Within r²SCAN, Sr2LaSbO6 (space group P21/c) is found to have a V/N of 15.1 Å³/atom.
Within the RPA on two polymorphs, Zn2SiO4 phase III is found to have a random phase approximation correction to the energy above the starting structure of 0.0 meV per atom and a RPA energy relative to the starting structure of 0.0 meV per atom.